Zr76Ni24 metallic glass by r2SCAN meta-GGA (remark: a learned potential made the glass; this method failed its lab check) => thermal conductivity at 600 K 10.4 W/(m·K)
amorphous 70HfO2-30BaO (mol%) by r2SCAN+rVV10 (remark: a learned potential made the glass; this method failed its lab check; its conductivities tend to be low) => diffuson thermal conductivity (Allen-Feldman) at room temperature 0.616 W/(m·K), thermal diffusivity (300 K) 0.285 mm²/s
amorphous 40.8Bi2O3-29.6PbO-29.6TeO2 (mol%) by r2SCAN with HSE06's shift (remark: a learned potential made the glass) => calculated Tauc bandgap Eg 3.108 eV, RI at 633 nm 2.341
a-Si46C54 (2.572 g/cm3) by r2SCAN+rVV10 (remark: a learned potential made the glass; the glass is under strong stress) => Cahill-Pohl lower limit to the thermal conductivity at room temperature 1.6 W/(m·K), Cahill minimum lattice thermal conductivity κ_min at high temperature 2.4 W/(m·K), longitudinal sound velocity 10.0 km s⁻¹, vT 6.48 km s⁻¹
a-Si33.33O66.67, Br_O, averaged over sites by HSE06 hybrid DFT (remark: this method failed its lab check; a learned potential made the glass; HSE06 spreads holes too much in silica; the carrier often lies away from the defect) => transition level ε(+/0) measured from the VBM 5.08 eV, transition level ε(+/0) measured down from the CBM 2.41 eV, transition level ε(0/-) measured from the VBM 5.16 eV, transition level ε(0/-) measured down from the CBM 2.33 eV, transition level ε(+/-) measured from the VBM 5.12 eV, transition level ε(+/-) measured down from the CBM 2.37 eV
W68Fe16Mo16 metallic glass by r2SCAN meta-GGA (remark: a learned potential made the glass; some cells are partly ordered) => harmonic vibrational heat capacity per unit mass at 100 K 0.113 J/g·K, harmonic vibrational heat capacity per unit mass at 150 K 0.138 J/g·K, harmonic vibrational heat capacity per unit mass at 200 K 0.150 J/g·K, harmonic vibrational heat capacity per unit mass at 250 K 0.156 J/g·K, harmonic vibrational heat capacity per unit mass at room temperature 0.159 J/g·K, harmonic vibrational heat capacity per unit mass at 400 K 0.162 J/g·K
amorphous 41.8Al2O3-41.1SrO-17HfO2 (mol%) by r2SCAN+rVV10 (remark: a learned potential made the glass; this method failed its lab check; its conductivities tend to be low) => kAF (T = 100 K) 0.391 W/(m·K), kAF (T = 150 K) 0.549 W/(m·K), kAF (T = 200 K) 0.663 W/(m·K), kAF (T = 250 K) 0.745 W/(m·K), kAF (T = 400 K) 0.883 W/(m·K), kAF (T = 500 K) 0.927 W/(m·K)
amorphous Si64Y30Ti6 oxynitride with 40% N by HSE06 hybrid DFT (remark: a learned potential made the glass) => calculated bandgap with tail states 3.736 eV
amorphous 77.3ZrO2-22.7Al2O3 (mol%) by r2SCAN+rVV10 (remark: a learned potential made the glass) => average BEC of Al 2.99 e, average BEC of O -2.34 e, average BEC of Zr 4.97 e
amorphous Si3N4, H on N's site, mean over sites, Fermi level at the valence band's top, against H2 molecules and N2 molecules by r2SCAN meta-GGA (remark: the same calculation in HSE06 failed its lab check in oxides; a learned potential made the glass; a lower structure may be missing) => E_f (q = +2) 2.04 eV, E_f (q = +1) 3.28 eV, E_f (q = 0) 3.65 eV, E_f (q = -1) 6.19 eV
a-Al0.94Mg0.06O0.588N0.588 by r2SCAN+rVV10 (remark: a learned potential made the glass) => Cahill-Pohl lower limit to the thermal conductivity at room temperature 1.5 W/(m·K), Cahill minimum lattice thermal conductivity κ_min at high temperature 2.1 W/(m·K), longitudinal sound velocity 9.09 km s⁻¹, vT 5.12 km s⁻¹
Ca70Mg20La10 metallic glass by r2SCAN meta-GGA (remark: a learned potential made the glass; this method failed its lab check) => thermal conductivity (electronic + lattice) at room temperature 7.01 W/(m·K), thermal conductivity (electronic, 300 K) 6.67 W/(m·K), phonon thermal conductivity at room temperature 0.35 W/(m·K)
amorphous 85.1SiO2-12.3ZrO2-2.6La2O3 (mol%) by r2SCAN+rVV10 (remark: a learned potential made the glass) => Cahill-Pohl lower limit to the thermal conductivity at room temperature 0.94 W/(m·K), Cahill minimum lattice thermal conductivity κ_min at high temperature 1.0 W/(m·K), longitudinal sound velocity 5.19 km s⁻¹, vT 3.05 km s⁻¹
amorphous 41.8Ta2O5-44TiO2-14.2HfO2 (mol%) by r2SCAN with HSE06's shift (remark: a learned potential made the glass) => calculated Tauc bandgap Eg 4.365 eV, RI at 633 nm 2.182
a-Al28.57Mg14.29O57.14, Ag_i, averaged over sites by HSE06 hybrid DFT (remark: this method missed its lab check; a learned potential made the glass; often inside a band) => vertical charge transition level above the VBM, charge 0 to -1 5.28 eV, Ec − E_vert(0→-1) -0.11 eV
melt-quenched amorphous Si–Y–O–N (27.8 at.% Si, 11.4 at.% Y, 37.1 at.% O and 23.7 at.% N) by r2SCAN+rVV10 (remark: a learned potential made the glass) => ρ 3.55 g/cm3
amorphous 51La2O3-49Nb2O5 (mol%) by r2SCAN+rVV10 (remark: a learned potential made the glass) => harmonic vibrational heat capacity per unit mass at 500 K 0.454 J/g·K, harmonic vibrational heat capacity per unit mass at 600 K 0.468 J/g·K
amorphous 67.4TiO2-25.7SiO2-7La2O3 (mol%) by r2SCAN+rVV10 (remark: a learned potential made the glass) => harmonic vibrational heat capacity per unit mass at 500 K 0.732 J/g·K, harmonic vibrational heat capacity per unit mass at 600 K 0.764 J/g·K
amorphous 27.2Ta2O5-52.9HfO2-19.9Sc2O3 (mol%) by r2SCAN+rVV10 (remark: a learned potential made the glass) => harmonic vibrational heat capacity per unit mass at 500 K 0.383 J/g·K, harmonic vibrational heat capacity per unit mass at 600 K 0.396 J/g·K
amorphous Si54Al28Ge18 oxide by r2SCAN+rVV10 (remark: a learned potential made the glass) => ρ 2.688 g/cm3, Young modulus 70.642 GPa, cation coordination number (mean) 4.052, mean bond length 1.685 Å, formation energy per atom -2.761 eV per atom
a-Ge35As33Te32 by r2SCAN+rVV10 (remark: a learned potential made the glass) => harmonic vibrational heat capacity per unit mass at 100 K 0.198 J/g·K, harmonic vibrational heat capacity per unit mass at 150 K 0.233 J/g·K, harmonic vibrational heat capacity per unit mass at 200 K 0.249 J/g·K, harmonic vibrational heat capacity per unit mass at 250 K 0.258 J/g·K, harmonic vibrational heat capacity per unit mass at room temperature 0.262 J/g·K, harmonic vibrational heat capacity per unit mass at 400 K 0.267 J/g·K
a-Si0.8Ca0.2O0.826N0.649 by r2SCAN+rVV10 (remark: a learned potential made the glass) => harmonic vibrational heat capacity per unit mass at 100 K 0.228 J/g·K, harmonic vibrational heat capacity per unit mass at 150 K 0.379 J/g·K, harmonic vibrational heat capacity per unit mass at 200 K 0.508 J/g·K, harmonic vibrational heat capacity per unit mass at 250 K 0.617 J/g·K, harmonic vibrational heat capacity per unit mass at room temperature 0.708 J/g·K, harmonic vibrational heat capacity per unit mass at 400 K 0.843 J/g·K
amorphous 74.2ZrO2-12.4Al2O3-13.5TiO2 (mol%) by r2SCAN+rVV10 (remark: a learned potential made the glass) => harmonic vibrational heat capacity per unit mass at 500 K 0.621 J/g·K, harmonic vibrational heat capacity per unit mass at 600 K 0.645 J/g·K
Fe71B18Zr11 metallic glass by r2SCAN meta-GGA (remark: a learned potential made the glass) => ρ 7.25 g/cm3